Within PET-OMAD-S (machine-learned potential), Ta₂PdS₆ (C2/m) (remark: doubtful: it includes the strain energy of another functional's geometry) is found to have a ΔH_f of -0.9 eV atom⁻¹.

Within PBEsol, the (001) facet of In₂Ga (I4/mmm) (t_film = 18.9 Å) is found to have a mean nearest-neighbour distance of 3.061 Å, a z_max − z_min of the slab's atomic positions of 17.08 Å and a minimum distance between any two atoms of 3.049 Å.

RbK3Se2Br6Cl6 (R3m) was studied in PBE+D3 (remark: doubtful: it includes the strain energy of another functional's geometry), where its ΔH_f equals -1.5 eV atom⁻¹.

A substitutional C impurity at the B site in ScCo₃B₂ (P6/mmm) (dopant: C, 8.33%) was studied in AM05, where its DOS within ~0.4 eV of E_F equals 0.558 states/eV per atom.

Sn₂PtS₃Se₃ (Cm) was studied in PBE, where its hole eff. mass (directional harmonic avg.) equals 0.705 m_0.

Within RPBE, the (110) facet of B2 AlRu (t_film = 6.4 Å) is found to have a DOS within ~0.2 eV of E_F of 0.928 states/eV per atom.

The (110) facet of HfZrCN (P4/mmm) (t_film = 9.2 Å) was studied in PBE, where its DOS within ~0.2 eV of E_F equals 0.201 states/eV per atom.

A substitutional Zn impurity at the Ti site in CsCl-type CoTi (on 1 of 16 sublattice sites) was studied in PBE, where its unit-cell edge length a equals 2.974 Å, its average bond length at the dopant site (8 nearest neighbors) equals 2.618 Å and its volume change per atom equals -0.808 %.

Sn substituting for Mo (site 1 of 2) in MoN (P63/mmc) (1 in 16) was studied in PBEsol, where its DOS within ~0.4 eV of E_F equals 0.401 states/eV per atom.

Within PBEsol, the (010) facet of M'-type YTaO₄ (t_film = 16.6 Å) is found to have an EA of 3.6 eV.

The (111) surface of PdPt3 (Pm-3m) (11.4 Å film) was studied in PBEsol, where its DOS within ~0.2 eV of E_F equals 1.978 states/eV per atom.

The (110) facet of TaWMo₂ (Fm3̄m) (t_film = 4.5 Å) was studied in r²SCAN+SOC, where its DOS within ~0.2 eV of E_F equals 0.830 states/eV per atom.